Simulation summary

| compound | symmetry | experiment | functional | bulk modulus K [GPa] |
|---|---|---|---|---|
| Ru | Fm-3m | Ru (hcp, P63/mmc): bulk modulus 320.8 GPa | r²SCAN | 332 |
| Ni4AuCuSn2 | R-3m, #166 | - | MACE-MPA-0 (machine-learned potential) | 154 |